Computed values

Within r2SCAN+rVV10, Cd substituting for Ga in Mg2PdGa3 (P63/mmc) (1 in 18) is found to have a DOS near EF (about ±0.4 eV) of 0.250 states/eV per atom.

Within r2SCAN+D3(BJ)+SOC, a neutral vacancy on the platinum sublattice (V_Pt) (site 1 of 4) in Sr3LaPt8 (Cm) (36 atoms/cell) is found to have a DOS near EF (about ±0.4 eV) of 0.552 states/eV per atom.

Within LDA, the neutral palladium self-interstitial (Pd_i) in Pd3Bi2S2 (I213) (28 atoms/cell) is found to have a DOS near EF (about ±0.4 eV) of 0.289 states/eV per atom.

Within PBEsol, a niobium atom occupying a molybdenum lattice site (Nb_Mo) (site 1 of 3) in ordered W0.125Mo0.875 (R-3m) (1-in-28 replacement) is found to have a DOS near EF (about ±0.4 eV) of 0.627 states/eV per atom.

Within PBEsol, ZrCu7Al5 (C2) is found to have a DOS near EF (about ±0.4 eV) of 0.296 states/eV per atom.

Within HSE06, MoPt2Si3 (Pmc21) is found to have a DOS near EF (about ±0.4 eV) of 0.161 states/eV per atom.

A phosphorus atom occupying a carbon lattice site (P_C) in orthorhombic tungsten semicarbide (1-in-8 replacement) was studied in SCAN+rVV10, where its DOS near EF (about ±0.4 eV) equals 0.486 states/eV per atom.

A neutral ruthenium-on-tungsten antisite (Ru_W) in WMo2Ru5 (Fmm2) (32 atoms/cell) was studied in PBEsol, where its DOS near EF (about ±0.4 eV) equals 0.890 states/eV per atom.